Simulation summary

Calculations on a proton bound to O at the 180° domain wall on (10-10) in wurtzite ZnO (the zigzag inversion boundary IDB*, charge +1, one defect per 101 Å² of wall, wall moving held flat) with HSE06 on r2SCAN+rVV10 geometries (remark: not checked against measurements; the defect partly reverses its neighbours; uncorrected for its images' field, which can attract the wall) yield a barrier for the wall to step through the defect (easier direction) of 1.014 eV, a barrier for the wall to step through the defect (harder direction) of 1.438 eV, a highest overall climb for the wall to pass the defect (easier direction) of 1.832 eV and a highest overall climb for the wall to pass the defect (harder direction) of 1.833 eV.
With HSE, we obtain for substitutional N on the O site in amorphous Ga-Zn-O (Ga:Zn = 1:5) (O site originally coordinated by four Zn atoms at 1.93, 1.95, 1.95 and 2.02 Å) (remark: a learned potential made the glass; not checked against measurements, and a related check on crystals missed; a single hole may be bound too weakly; one site in one model) a transition level below conduction band (+1/0) of 1.50 eV, a transition level below conduction band (0/-1) of 1.16 eV, a transition level above valence band (+1/0) of 0.99 eV and a transition level above valence band (0/-1) of 1.33 eV.
With scalar-relativistic LDA, we obtain for an isolated pair of neutral Br and Ru atoms (lowest electronic state found, spin-unrestricted) (remark: unlike r2SCAN's) a net number of unpaired spins (1.2 Å apart) of 1 and a net number of unpaired spins (1.5 Å apart) of 1.
With ωB97X-D3(BJ), we obtain for gaseous Co(OAc)⁺ (quartet, cation of: (acetato)cobalt) a Hirshfeld charge on the Co atom of 0.96 e, a Hirshfeld charge on the acetato ligand of 0.04 e, a Hirshfeld spin population on the Co atom of 2.69 and a Hirshfeld spin population on the acetato ligand of 0.31.
Calculations on P occupying Al sites at the coincidence-lattice interface of NiAl(110) against Si-terminated SiC(111) of the 3C polytype (1.16 nm² of interface per solute atom, surface cell ratio 10:14, relative rotation 10.9°, residual SiC strain 1.4% / -0.6%) with GGA-PBEsol (remark: not checked against measurements; an idealized interface, with no sites tried inside the SiC) yield a segregation energy from a substitutional site in bulk NiAl (negative if bound) (most stable site) of -1.04 eV.
Calculations on a single W_Al defect 5.3 Å beneath the Al-terminated Al3Ta(110) surface with rev-vdW-DF2 yield a height of W above the clean surface's top atoms of -5.31 Å, a displacement of W from the lattice site of 0.03 Å, a distance from W to the nearest Al of 2.73 Å, a distance from W to the nearest Ta of 2.81 Å, a Bader charge of W of -1.78 e and a largest displacement of a host atom of 0.08 Å.
Calculations on a Br atom (bonded to Ga of the surface) of reacted HBr (split into Br (on Ga) and H (on As)) on bare GaAs (110) substrate (adsorbed at a surface density of 0.74 × 10¹⁴ per cm²) with HSE06 ΔSCF on r2SCAN+rVV10 geometries (remark: its lab check passed, but had no case like this; other products may be lower) yield a core-level Br 3d5/2 binding energy (from the vacuum level of the adsorbate-free surface, calibrated to one measured line) of 72.98 eV.
With r²SCAN, we obtain for a Zn atom (bonded to 5 O; 3.38 Å from the defect) at an O vacancy (charge +2; the missing O was bonded to 3 In and 2 Zn; nearest metals Zn at 2.2 Å, In at 2.4 Å, In at 2.4 Å, Zn at 2.4 Å and In at 2.6 Å) in amorphous In-Zn oxide (In:Zn = 1:2) (remark: such values missed their lab check; a learned potential made the glass) a quadrupole coupling C_Q of ⁶⁷Zn of 16.7 MHz and a field-gradient asymmetry η of 0.17.
With r2SCAN+rVV10, we obtain for perovskite-type TbScO3 (space group Pnma, zero stress, pseudocubic axes with a ≤ b ≤ c) (remark: this method missed its lab check) a soft-mode frequency along a of 172 cm-1, a soft-mode frequency along b of 172 cm-1, a soft-mode frequency along c of 123 cm-1, a soft-mode share of the ionic permittivity along a of 0.27, a soft-mode share of the ionic permittivity along b of 0.27 and a soft-mode share of the ionic permittivity along c of 0.64.
With a mean-field microkinetic model on rev-vdW-DF2 (worse than guessing on published processes), we obtain for thermal atomic layer deposition of molybdenum on Mo(321) with MoCp(CO)2(NO) as the precursor and HCOOH as the co-reactant (doses: 10 Pa for 2 s then 100 Pa for 10 s, with 5 s purges) (remark: this model missed its lab check; every site acts as a step edge in the model; the model has no sink for the precursor's carbon, so any that stays limits growth; saturation is unsure, as dense layers rebuild the surface; self-limited growth, with solid C favoured) a net Mo growth per cycle (400 °C) of 0.24 atoms/nm².
Calculations on the gas-phase dissociation PdOBr⁺ → PdO + Br⁺ with ωB97M-V//ωB97X-D3(BJ) (remark: not checked against measurements; a ground state's spin is unsure; spin-contaminated) yield a dissociation energy at 0 K of 4.10 eV.
With RPBE ΔSCF on r2SCAN+rVV10 geometries, we obtain for a Si atom (bonded to 2 N and 2 C) of intact adsorbed SiMe2(NMe2)2 on bare W(110) (coverage 0.88 per nm²) (remark: its lab check passed, but had no case like this; at best metastable, as a reacted form is lower; the hole is probably overscreened in this small cell) a core-level Si 2p3/2 binding energy (from the Fermi level, calibrated to one measured line) of 101.99 eV.
With HSE06 on r2SCAN geometries, we obtain for a Ga atom (neighbours O at 1.79, 1.83, 1.85 and 1.99 Å; nearest metal Ga at 2.72 Å; 3.15 Å from the defect) at an O vacancy (charge +2; the missing O was bonded to 2 In and 1 Ga; nearest metals In at 2.6 Å, In at 2.6 Å, Zn at 2.8 Å, In at 2.9 Å and Ga at 3.1 Å) in amorphous InGaZnO4 (cooled at 270 K/ps) (remark: such values missed their lab check; a learned potential made the glass) a quadrupole coupling C_Q of ⁷¹Ga of 28.9 MHz and a field-gradient asymmetry η of 0.37.
Calculations on MoO2Cl2 adsorbed on a full inhibitor layer of butylamine (bound by BuNH2 + OH* → C4H10N* + H2O; 3.6 per nm²), less one molecule per cell, on amorphous Al2O3 with 7.2 OH per nm² (1.11 nm² cell) with HSE06-D3(BJ)//r2SCAN+rVV10 (remark: not checked against measurements; one patch of a glass that a learned potential made; the slab has a lower form) yield a molecular adsorption energy (negative if bound) of -1.33 eV.
With a mean-field microkinetic model on r2SCAN+rVV10//rev-vdW-DF2 (worse than guessing on published processes), we obtain for thermal ALD of MoSi2 on Si-terminated tetragonal MoSi2(112) from MoH2Cp2, then SiH3CH3 (doses: 10 Pa for 2 s then 100 Pa for 10 s, with 5 s purges) (remark: this model missed its lab check; growth from the precursor alone may be false; the model has no sink for the precursor's carbon, so any that stays limits growth; saturation is unsure, as dense layers rebuild the surface; no growth of MoSi2, with solid SiC favoured; that may be false, as this functional puts deposition too far uphill) a net Mo growth per cycle (200 °C) of 0.00 atoms/nm², a net Si growth per cycle (200 °C) of 0.00 atoms/nm², a net Mo growth per cycle (400 °C) of 0.00 atoms/nm² and a net Si growth per cycle (400 °C) of 0.00 atoms/nm².
With HSE06 + transition-state theory with a kT/h prefactor, we obtain for a regular Al-O bond near the interface of a-Al2O3 deposited on bixbyite In2O3(001) (2.0 Å into the amorphous Al2O3 from interface 2, total charge 0, reaction: Al-O + H2 → Al-H + H-O) (remark: one path at one site in one model; may include a change elsewhere in the stack; not checked against measurements) a log10 of the zero-point-corrected forward rate per second (at 125 °C) of 9.8, a log10 of the zero-point-corrected forward rate per second (at 400 °C) of 11.3, a log10 of the zero-point-corrected reverse rate per second (at 125 °C) of 6.5 and a log10 of the zero-point-corrected reverse rate per second (at 400 °C) of 9.4.
Calculations on the gas-phase reaction HfCl4 + Si(OCH3)(OSiH3)3 → Hf(CH3O)Cl3 + SiCl(OSiH3)3 (second reactant: a molecular model of a methoxy group; surface modeled: silica) with ωB97X-D3(BJ) (remark: another of the model's groups binds in the highest saddle, which may lie too low) yield an activation entropy at 298 K and 1 bar (from separated reactants, singlet path) of -243.5 J/(mol K) and a zero-point contribution to the activation enthalpy (from separated reactants, singlet path) of 8.1 kJ/mol.
Calculations on bis(diethylamino)silane adsorbed on SiOCH model surface of methylated a-SiO2 (2.8 Si-CH3/nm², 1.4 OH/nm²) (1.45 nm² supercell) with r2SCAN+rVV10 (remark: not checked against measurements; one patch of a glass that a learned potential made; the slab may have a lower form) yield a molecular adsorption energy (negative if bound) of -1.03 eV.
With dielectric-dependent range-separated hybrid r2SCAN, we obtain for Si on Mo's site in free-standing monolayer 2H-MoS2 (remark: such values missed their lab check) a transition level above valence band (-1/-2) of 2.34 eV, a transition level below conduction band (-1/-2) of 0.41 eV and a transition level relative to the vacuum level (-1/-2) of -4.32 eV.
Calculations on an isolated neutral Ar–Br atom pair (lowest potential curve found, separated-atom asymptote set to zero) with scalar-relativistic LDA (remark: not checked against measurements) yield an interaction energy (3 Å apart) of -0.157 eV.
With GGA-PBEsol, we obtain for Ce-substituted Pca2₁ ZrO2, 3.12% of cation sites (fully relaxed Zr31CeO64 supercell, one special quasi-random structure) (remark: not checked against measurements) a mean optical permittivity of 5.60.
Calculations on C2H4 on the bare tantalum (110) surface (coverage 0.81 per nm², reacted: split into C2H2 (on Ta) and 2 × H (on Ta), 2 C-H bonds opened) with vdW-DF2 (remark: the same calculation in r2SCAN+rVV10 missed its lab check; other products may be lower) yield a reactive adsorption energy from the gas (negative if exothermic) of -3.16 eV.
Calculations on Fe(i) in zinc-blende BN (+2 charge state, excluding phonon scattering by free carriers) with PBEsol (partly with r2SCAN force constants) + T-matrix and Boltzmann transport (remark: the same calculation in r2SCAN missed its lab check on dopants that give free carriers; the defect's scattering is probably a little low; from a small supercell, whose images affect the defect strongly; rough, as an atom is too loosely held to be harmonic) yield a threshold defect concentration (lowering the lattice thermal conductivity at 300 K by 10%) of 1.5e+18 cm⁻³ and a threshold defect concentration (lowering the lattice thermal conductivity at 300 K by 50%) of 1.9e+19 cm⁻³.
Calculations on silicon–carbon bond cleavage by HF under aqueous conditions for SiC or SiCO modeled as the cluster SiF3-CH2SiH3 (3 additional explicit water molecules, 1 M etchant, associative mechanism) with LC-ωPBE-D3(BJ)/SMD//B3LYP-D4 (remark: this method missed its lab check) yield a Gibbs energy barrier at 25 °C (largest rise from the reactants or any minimum reached first) of 141.4 kJ/mol and a log10 of the Eyring rate per bond in s⁻¹ (25 °C, 1 mol/L of etchant) of -12.0.